Computed values

compound  space group  system  functional  remark  result
(11-20)-oriented rhombohedral WCo surface  R-3m, No. 166  film 8.0 angstroms in thickness  DFT (r2SCAN)  -  density of states within about 0.2 eV of the Fermi level 0.927 states/eV per atom; spin polarisation near the Fermi level -19.06 %; largest spin moment on one atom 1.685 μB
tetragonal Zr2N2O  I4/mmm, No. 139  neutral Zr interstitial, 25-atom cell, chemical potentials of the pure elements  optPBE-vdW  doubtful: it includes the strain energy of another functional's geometry  formation energy 1.82 eV
La2Pd4InAl  P-3m1  (10-10) surface, 7.8 Å film  DFT (r2SCAN)  -  mean distance to the nearest neighbour 2.714 Å; distance between the film's outermost nuclei 6.192 Å; shortest distance between two atoms 2.597 Å
Mg3TaPd4  P4/mmm  (110) surface, 10.3 Å film  DFT (r2SCAN)  -  surface energy 1.47 J/m2
(110)-oriented orthorhombic GaAlNP surface  Pmc2_1, No. 26  film 15.2 angstroms in thickness  hybrid DFT (HSE06)  -  surface energy 0.72 J/m2
monoclinic AsP  P2_1/m, No. 11  -  MS1  doubtful: it includes the strain energy of another functional's geometry  formation energy 0.06 eV/atom
Al6Ge5  R-3c  Co substituting for Al, 1 in 24  hybrid DFT (HSE06)  -  theoretical gap between filled and empty levels 0.000 eV
trigonal PuTa2Rh9  P-3m1, No. 164  -  DFT (r2SCAN)  doubtful: the cells may be in different spin or electronic states, so their differences needn't come from the stated change  energy of mixing from PuRh3 and TaRh3 in the Pm-3m structure -170.0 meV/atom